Computed values

transition-state theory on optB88-vdW//r2SCAN+rVV10 (no better than guessing on published processes) gives the initial uptake of Si2H6 with no inhibitor on bare Si(100), with buckled dimers (p(2×2)) versus methylated amorphous SiO2 (a model of SiOCH), with 2.8 Si-CH3 and 1.4 OH per nm² (precursor at 10 Pa) (remark: r2SCAN+rVV10 missed its lab check on sticking probabilities; first steps on ideal surfaces, not a film's selectivity; one patch of a glass that a learned potential made; the limits are for a further step that takes 1 s or no time; the slab may have a lower form; this approach missed its lab check on selectivity) a lower limit of the log10 uptake rate ratio (bare Si/SiOCH) at 500 °C of 7.0, a lower limit of the log10 uptake rate ratio (bare Si/SiOCH) at 600 °C of 6.1, an upper limit on the base-10 logarithm of the ratio of precursor uptake rates on bare silicon versus SiOCH at 500 °C of 8.9 and an upper limit on the base-10 logarithm of the ratio of precursor uptake rates on bare silicon versus SiOCH at 600 °C of 7.8.